First-principles data

## hexagonal germanium oxide, aluminum-fluorine pair (Al_Ge–F_O), charge-state-specific ground-state geometry
r2SCAN meta-GGA results
remark: not checked against measurements
relaxation volume ΔV_rel of the 0 charge state: 3.9 Å3
dE_f/dε for biaxial strain in the (001) plane, tension positive, q = 0: -16 meV/%
dE_f/dε for uniaxial stress ∥ [100] (ε > 0 in tension, q = 0, min. over orientations): -19 meV/%
dE_f/dε for uniaxial stress ∥ [100] (ε > 0 in tension, q = 0, max. over orientations): 4 meV/%